First-principles data

With LDA, we obtain for AgSn4 in P-6m2, hexagonal a lowest optical-branch frequency at the BZ center (negative for an imaginary mode) of -30.35 cm-1.
With GGA-PBE, we obtain for CdHg5Te6 in C2, monoclinic (+1% biaxial strain in the (001) plane) a reciprocal of the direction-averaged inverse hole effective mass of 0.606 mₑ, an energy difference ΔE with respect to the unstrained lattice of 0.576 meV/atom and a mean in-plane normal stress in the tension-positive convention of 0.303 GPa.
Calculations on Mg3ZnO4 in R-3m (at 9 GPa) with GGA-PBEsol yield an a-axis length of 2.943 angstrom, a c of 28.75 angstrom, a density of 4.671 g/cm^3, a nearest-neighbor distance averaged over all atoms of 2.072 angstrom, a shortest Mg nearest-neighbour distance of 2.060 angstrom and a distance from Mg to its farthest first-shell neighbor of 2.077 angstrom.
Calculations on 4H-stannic selenide in P63mc, hexagonal with HSE06@PBE yield a calculated Eg (direct) of 1.104 eV. Experimentally, SnSe2 (CdI2 type (C6), P-3m1) has a smallest direct gap of 1.62 eV (direct transition, optical absorption).
Calculations on titanium in Fm-3m, cubic with PW91 yield a D(E) averaged from about 0.2 eV below to about 0.2 eV above EF of 1.725 states/eV per atom and an average electron speed at the Fermi level of 3.403 10⁵ m/s.
With GGA-PBEsol, we obtain for AlGaB2P4 in P-42m, tetragonal a lowest optical-branch frequency at the BZ center (negative for an imaginary mode) of 146.2 cm-1.
With GGA-PBEsol, we obtain for MgZnO2 in R-3m, rhombohedral a lowest optical-branch frequency at the BZ center (negative for an imaginary mode) of 164.4 cm-1, a mean clamped-ion dielectric constant of 4.030, a directionally averaged long-wavelength refractive index of 2.008 and a Δn (ne − no) of -0.018.
With r²SCAN+rVV10, we obtain for a sheet of WMoS2Se2 (+0.8% biaxial strain in its plane) (remark: doubtful) an ionization energy of 5.6 eV.
Calculations on monoclinic caustic soda (+2% biaxial strain in the (001) plane) with PET-MAD-S 1.6 (machine-learned potential) (remark: doubtful: it relaxed to a cell whose proportions differ from the given one's by over 8%) yield an energy difference ΔE with respect to the unstrained lattice of 1.955 meV/atom and a mean in-plane normal stress in the tension-positive convention of 1.150 GPa.
With GGA-PBEsol, we obtain for LaSc2LuO6 in R3 a VRH shear modulus G of 72.48 GPa, a Young's modulus (Voigt–Reuss–Hill average) of 187.4 GPa, an elastic modulus C11 of 292.6 GPa, an elastic modulus C12 of 139.2 GPa and an elastic modulus C13 of 91.73 GPa.
With GGA-PBEsol, we obtain for Al4PAs2Sb in Pmm2, orthorhombic a VRH shear modulus G of 37.22 GPa, a Young's modulus (Voigt–Reuss–Hill average) of 94.82 GPa, a Poisson's ratio (Voigt–Reuss–Hill average) of 0.274, a Vickers hardness HV from an empirical formula of 5.620 GPa and a longitudinal sound velocity vl (polycrystalline) of 5.771 km s⁻¹.
With GGA-PBEsol, we obtain for fluorite-type cobalt disilicide (-2.25% biaxial strain in the (111) plane) a D(E) averaged from about 0.2 eV below to about 0.2 eV above EF of 0.331 states/eV per atom, an average electron speed at the Fermi level of 7.591 10⁵ m/s, an energy difference ΔE with respect to the unstrained lattice of 14.70 meV/atom and a mean in-plane normal stress in the tension-positive convention of -8.237 GPa.